DFT results

At the HSE06 ΔSCF on r2SCAN+rVV10 geometries level, an F atom (bonded to Si of the surface; accepting an H bond from F) of reacted XeF2 (split into Xe (with no bond to the surface), F (on Si) and HF (with H from the slab, with no bond to the surface)) on H–Si(111) (one Si–H bond per top-layer atom) (coverage 0.87 × 10¹⁴ cm⁻²) (remark: its lab check passed, but had no case like this; other products may be lower) shows a core-level F 1s binding energy (from the vacuum level of the adsorbate-free surface, calibrated to one measured line) of 690.61 eV.

At the r²SCAN level, Si migration by the interstitial mechanism in zinc-blende GaP (F-43m) (path: the lowest for long-range travel, charge +2) (remark: not checked against measurements) shows a migration barrier of 1.01 eV.

At the rev-vdW-DF2 level, the reaction AlH2F* → AlHF* + H* on Ru(0001) (remark: this method missed its lab check) shows an activation barrier from the adsorbed reactant of 0.06 eV and an energy of the transition state relative to the gas-phase reactant of -3.45 eV.

At the transition-state theory on HSE06-D3(BJ)//r2SCAN+rVV10 with a ωB97M-V cluster correction level, the etch step (*O)SiF3 + FNO(g) → *ONO + SiF4(g) (FNO breaking the last Si-O back bond; once the site has reacted with 1 HF) on a-SiO₂ with a surface fluorine concentration of 4.1 at./nm² (reaction site: Si, initial bonds to F: 1.56, 1.57 and 1.57 Å, to O: 1.61 Å, bond broken: 1.61 Å, cell area: 1.45 nm²) (remark: r2SCAN+rVV10 missed its lab check on barriers; a lower path may exist; one patch of a glass that a learned potential made; one site of one small amorphous model; the surface is metastable, as it has a lower form) shows a log10 of the rate of crossing the barrier in s⁻¹ (from the gas at 1 Torr, per free site, 25 °C) of -6.0, a log10 of the rate of crossing the barrier in s⁻¹ (from the gas at 1 Torr, per free site, 250 °C) of -3.2, a log10 of the rate of crossing the barrier in s⁻¹ (from the gas at 1 Torr, per free site, 600 °C) of -1.5, a log10 of the rate constant of crossing the barrier in s⁻¹ (from the adsorbed state, 25 °C) of 1.9 and a log10 of the rate constant of crossing the barrier in s⁻¹ (from the adsorbed state, 250 °C) of 5.4.

According to HSE06-D3(BJ)//r2SCAN+rVV10, the etch step CH3Cl(g) → CH3 (on 1 O) + Cl (on 1 Hf) (CH3Cl breaking its C-Cl bond) on clean monoclinic HfO₂(1̄11) surface (1.31 nm² surface cell) (remark: not checked against measurements) has an adsorption energy before reaction (negative if bound) of -0.79 eV and a reaction energy (from the separated reactants to the product) of -1.97 eV.

At the ωB97M-V//ωB97X-D3(BJ) level, the gas-phase dissociative ionization e⁻ + Si(OMe)3(OAc) → Si(OMe)3⁺ + OAc + 2 e⁻ (remark: not checked against measurements) shows a thermochemical threshold energy at 0 K of 11.50 eV.

According to r2SCAN ΔSCF, a Zn atom (with a share of the trapped electrons; neighbours O at 1.98, 2.00 and 2.07 Å; nearest metal Ga at 2.35 Å; 5.37 Å from the defect) at an O vacancy holding one H (charge -1; as H on metal; the missing O was bonded to 2 Ga and 1 Zn; nearest metals Zn at 1.6 Å, Ga at 1.8 Å, Zn at 3.0 Å, Ga at 3.2 Å and Zn at 3.3 Å) in amorphous Ga-Zn oxide (Ga:Zn = 1:2) (remark: not checked against measurements; a learned potential made the glass; metals trap two of the electrons, and in HSE06 such forms are almost never as stable as charge +1; without the cell's charged background, about 0.2 eV higher per unit of positive charge) has a core-level Zn 2p binding-energy shift (relative to its element's mean in the defect-free film) of -0.14 eV.

According to r2SCAN+rVV10, a Si dangling bond (backed by three Si, a centre of the Pb family) near the interface of SiO₂/Si(001) (model 2) (1.2 Å into the Si from interface 2, total charge 0, reaction: Si-H + H2O → Si-OH + H2) (remark: one path at one site in one model; a route with other bond changes is lower; not checked against measurements) has an energy of the transition state relative to the neutral passivated site alone and H2O in the gas of 1.93 eV.

According to HSE06, a C-site vacancy (V_C) in 3C-SiC (lowest formation energy configuration for each q) (remark: not checked against measurements) has a transition level above the valence band top at a hydrostatic volume change of -1.5% (+2/+1) of 1.713 eV, a transition level above the valence band top at a hydrostatic volume change of +1.5% (+2/+1) of 1.754 eV, a transition level above the valence band top at -2% biaxial strain in the (001) plane in the most favourable orientation (+2/+1) of 1.343 eV, a transition level above the valence band top at +2% biaxial strain in the (001) plane in the most favourable orientation (+2/+1) of 1.513 eV, a transition level above the valence band top at -1% strain under uniaxial stress along [110] in the most favourable orientation (+2/+1) of 1.587 eV and a transition level above the valence band top at +1% strain under uniaxial stress along [110] in the most favourable orientation (+2/+1) of 1.667 eV.

According to r2SCAN ΔSCF on r2SCAN+rVV10 geometries, a C atom (bonded to O and Mo, and to Ir of the surface; one of 3 alike) of intact adsorbed Mo(CO)6 on clean Ir(111) surface (coverage 0.98 × 10¹⁴ cm⁻²) (remark: not checked against measurements; at best metastable, as a reacted form is lower) has a core-level C 1s binding-energy shift (relative to C bonded to O and Mo in gaseous hexacarbonylmolybdenum, after adding the adsorbate-free surface's work function) of -1.94 eV, an initial-state part of the C 1s shift (relative to C bonded to O and Mo in gaseous hexacarbonylmolybdenum, after adding the adsorbate-free surface's work function) of 0.70 eV and a final-state (screening) part of the C 1s shift (relative to C bonded to O and Mo in gaseous hexacarbonylmolybdenum, after adding the adsorbate-free surface's work function) of -2.64 eV.

According to HSE06, an N vacancy near the interface of SiO₂ on the polar faces of GaN (1.3 Å inside GaN from its Ga-polar (0001) interface with SiO₂ (interface 1), bonded to 4 Ga) (remark: one site in one model; a metastable level; the defect moves or rebonds away from this site; includes a wider rearrangement of the stack; not converged with the cell's size; this method missed its lab check) has a transition level above valence band of GaN (+3/+2) of 2.05 eV, a transition level below conduction band of GaN (+3/+2) of 1.16 eV, a transition level above valence band of amorphous SiO2 (+3/+2) of 3.08 eV, a transition level below conduction band of amorphous SiO2 (+3/+2) of 4.39 eV, a transition level above valence band of GaN (+2/+1) of 1.54 eV and a transition level below conduction band of GaN (+2/+1) of 1.67 eV.

At the rev-vdW-DF2 level, the reaction Rh(hfac)(CO)2* → Rh(CO)2* + hfac* on Rh(211) (hfac: hexafluoroacetylacetonate) (remark: this method puts whole depositions too far uphill) shows a reaction energy (each species adsorbed separately) of -0.49 eV.

At the r2SCAN+rVV10 level, layered hexagonal (held flat) Al0.83Sc0.17N with In on 12.5% of the cation sites (stress-free, one quasi-random Al34Sc8In6N48 cell) shows an effective coordination number of N of 4.4 and a mean bond length of N of 2.003 Å.

According to r²SCAN, a free-standing [110] nanowire (d = 0.48 nm) of WSi₂ (I4/mmm) (wire stoichiometry W₂Si₄, 6 atoms in the 1D unit cell) (remark: partly reconstructed from the ideal cut; magnetic here, unlike the bulk, perhaps spuriously; another spin state competes) has a density of states at the Fermi level of 0.287 states/(eV atom).

According to r2SCAN+rVV10, a freestanding (110)-oriented monoclinic ZrO₂ (P21/c) thin film with a thickness of 8 cation layers (1 O replaced by 2 F apiece on each surface per 39 Å² cell) (remark: not checked against measurements) has a spacing between cation layers 1 and 2 (counted from the surface, mean of both faces) of 1.419 Å, a spacing between cation layers 2 and 3 (counted from the surface, mean of both faces) of 2.181 Å, a spacing between cation layers 3 and 4 (counted from the surface, mean of both faces) of 1.494 Å and a spacing between cation layers 4 and 5 (counted from the surface, mean of both faces) of 2.146 Å.

At the PBEsol ΔSCF on r2SCAN+rVV10 geometries level, a surface Ga atom (bonded to 3 O, and to Cl of the adsorbate; 1.1 Å below the adsorbate-free surface's top heavy atom) beside reacted MoO2Cl2 (split into ClMoO2 (on O) and Cl (on Ga)) on amorphous InGaZnO₄ with a surface OH density of 6.9 nm⁻² (coverage 0.86 × 10¹⁴ cm⁻²) (remark: its lab check passed, but had no case like this; one small patch, and a learned potential made the glass; the surface is metastable, as it has a lower form; its calibration, in a metal, may not carry over; other products may be lower) shows a core-level Ga 2p3/2 binding energy (from the vacuum level of the adsorbate-free surface, calibrated to one measured line) of 1122.27 eV.

At the PBE0-D3(BJ) level, the gas-phase reaction BH2(iPr) → BH2 + iPr shows a B-C distance to the leaving ligand in the reactant of 1.546 Å, a total Wiberg-Mayer bond order to the leaving ligand of 1.06, a relaxed force constant of the bond that breaks of 355 N/m, a Bader charge on the leaving ligand in the reactant of -0.65 e and an electronic dissociation energy to unrelaxed fragments of 464 kJ/mol.

At the PBEsol ΔSCF on r2SCAN+rVV10 geometries level, an N atom (bonded to 2 H and N) of intact adsorbed N2H4 on amorphous Al₂O₃ surface with F at an areal density of 7.2 atoms/nm² (coverage 0.90 × 10¹⁴ cm⁻²) (remark: not checked against measurements; one small patch, and a learned potential made the glass; the surface is metastable, as it has a lower form) shows a core-level N 1s binding-energy shift (relative to N bonded to 2 H and N in gaseous N2H4) of 1.15 eV.

According to transition-state theory on rev-vdW-DF2//r2SCAN+rVV10, the reaction HfCp(NMe2)3 → C11H22HfN3* + H* (by C-H scission; HfCp(NMe2)3 = (cyclopentadienyl)tris(dimethylamido)hafnium) at a full inhibitor layer of 3-hexyne (bound by hexyne → C6H9* + ½ H2; 2.7 per nm²) on bare Cu(111) (1.48 nm² cell, gas at 10 Pa) (remark: not checked against measurements; an unconfirmed saddle; the inhibitors move aside, over an unknown barrier; with estimated vibrations) has a Arrhenius activation energy of the reaction from the adsorbed state (250 °C) of 1.59 eV, a log10 of the rate constant of the reaction from the adsorbed state in s⁻¹ (250 °C) of -2.6 and a log10 of the reaction probability per collision (250 °C) of -15.8.

According to HSE06 on r2SCAN geometries, an O atom (bonded to 2 In and 1 Ga; to 2 In and 2 Ga without the defect; 3.87 Å from the defect) at interstitial H (charge +1; as a hydroxyl; nearest metals Zn at 2.4 Å, Ga at 2.5 Å, In at 2.6 Å, In at 2.7 Å and In at 2.7 Å) in amorphous In-Ga-Zn oxide (In:Ga:Zn = 2:1:1) (remark: such values missed their lab check; a learned potential made the glass; the sign means little, as η is near 1) has a quadrupole coupling C_Q of ¹⁷O of -4.13 MHz.

According to r2SCAN+rVV10//rev-vdW-DF2, CH3CH2C adsorbed on Mo/Si-terminated tetragonal MoSi2(110) (remark: the same calculation in rev-vdW-DF2 missed its lab check) has a formation energy (against CH4(g) and H2(g)) of 1.66 eV.

According to PBE0-D3(BJ), gaseous ZnCpCl has a Zn-C distance (centre to ligand) of 2.220 Å, a Zn-Cl distance (centre to ligand) of 2.098 Å, an intrinsic atomic orbital charge on the central Zn of 1.50 e and a Bader charge on the central Zn of 1.07 e.

According to transition-state theory on rev-vdW-DF2//r2SCAN+rVV10, the reaction MoCl5 → MoCl4* + Cl* at a full inhibitor layer of methanethiol (bound by MeSH → CH3S* + ½ H2; 7.8 per nm²), less one molecule per cell, on clean Mo(110) surface (1.54 nm² supercell, gas pressure 10 Pa) (remark: not checked against measurements; each molecule is taken to wait as the bound ion; from a constrained structure, not a true saddle; the adsorbed precursor is ionized, so this holds only at about one per cell; the inhibitors move aside, over an unknown barrier; with estimated vibrations) has a Arrhenius activation energy of the reaction from the adsorbed state (400 °C) of 1.00 eV, a log10 of the rate constant of the reaction from the adsorbed state in s⁻¹ (400 °C) of 4.5 and a log10 of the forward rate per site in s⁻¹, ignoring the reverse reaction (400 °C) of 3.9.

At the ωB97M-V/SMD//B3LYP-D4 with no outer waters level, the aqueous species Cr(NH₃)₂(OH)(H₂O)₃²⁺ (octahedral, spin multiplicity 4) shows an intrinsic atomic orbital charge on Cr of 1.51 e, a mean intrinsic atomic orbital charge per ammonia ligand of 0.27 e, a mean intrinsic atomic orbital charge per water ligand of 0.17 e, an intrinsic atomic orbital charge on the hydroxide ligand of -0.55 e, an intrinsic atomic orbital charge on the most positive H of 0.445 e and a spin population on Cr of 2.96.